DFT results

| formula | space group | case | method | remark | result |
|---|---|---|---|---|---|
| trigonal RuI3 | P-31m | neutral missing ruthenium atom, cell size N_atoms = 24 | rVV10 | - | density of states within about 0.4 eV of the Fermi energy 1.106 states/eV per atom; spin polarization near the Fermi level -8.94 %; net spin magnetization integrated over the cell 2.182 μB; maximum local spin moment 0.301 μB |
| tetragonal Ru2Al3 | I4/mmm | lithium atom occupying a ruthenium lattice site, 1 out of 18 | r²SCAN | - | density of states within about 0.4 eV of the Fermi energy 0.271 states/eV per atom |
| FeZrF6 | Fm-3m | - | r²SCAN | doubtful: the run may have ended in a false, metastable or unconverged electronic or spin state | density of states within about 0.4 eV of the Fermi energy 0.504 states/eV per atom |
| tetragonal CaRuFeSi2 | I-4m2 | neutral missing ruthenium atom, cell size N_atoms = 25 | HSE06 | doubtful: the cells may be in different spin or electronic states, so their differences needn't come from the stated change | density of states within about 0.4 eV of the Fermi energy 0.328 states/eV per atom |
| trigonal Ca3PdAl3Ge2 | P31m | silicon atom occupying a germanium lattice site, 1 out of 6 | SG4 | - | density of states within about 0.4 eV of the Fermi energy 0.377 states/eV per atom |
| orthorhombic Rh2Si | Pnma | - | r²SCAN+rVV10 | - | density of states within about 0.4 eV of the Fermi energy 0.626 states/eV per atom |
| tetragonal Ca2PtAu | P4/mmm | palladium atom occupying a gold lattice site, 1 out of 8 | HSE06 | - | density of states within about 0.4 eV of the Fermi energy 0.340 states/eV per atom |
| Ca4IrCu | C2/c | - | r²SCAN | - | density of states within about 0.4 eV of the Fermi energy 0.513 states/eV per atom |
| monoclinic Ag3PdAu2Sn8 | Pm | - | r²SCAN | - | density of states within about 0.4 eV of the Fermi energy 0.375 states/eV per atom; formation energy referenced to the R-3m phases of Pd2AuSn4 and Ag2AuSn4 7.098 meV atom⁻¹ |
| rhombohedral Hf2Se3 | R-3 | neutral missing hafnium atom (site 1 of 3), cell size N_atoms = 30 | PBEsol | - | density of states within about 0.4 eV of the Fermi energy 0.380 states/eV per atom |
| trigonal Sn7Ge4Si | P3m1 | neutral germanium self-interstitial, cell size N_atoms = 36 | HSE03 | - | density of states within about 0.4 eV of the Fermi energy 0.181 states/eV per atom |
| trigonal Sc3MnAl3Si2 | P31m | - | HSE06 | not the ground state | density of states within about 0.4 eV of the Fermi energy 0.394 states/eV per atom; spin polarization near the Fermi level -16.02 %; maximum local spin moment 3.438 μB |
| triclinic Sc3PTe | P-1 | - | PBEsol | - | density of states within about 0.4 eV of the Fermi energy 0.814 states/eV per atom |
| tetragonal TiAlN2 | I-42d | - | rMS-RPBEl | - | density of states within about 0.4 eV of the Fermi energy 0.483 states/eV per atom |
| cubic Hf3Zn3N | Fd-3m | cobalt atom occupying a zinc lattice site (12-fold site), 1 out of 12 | vdW-DF-cx | - | density of states within about 0.4 eV of the Fermi energy 0.581 states/eV per atom |
| NiZnGa | P42/mmc | neutral Zn-on-Ni antisite, 24-atom cell | HSE12s | - | density of states within about 0.4 eV of the Fermi energy 0.266 states/eV per atom |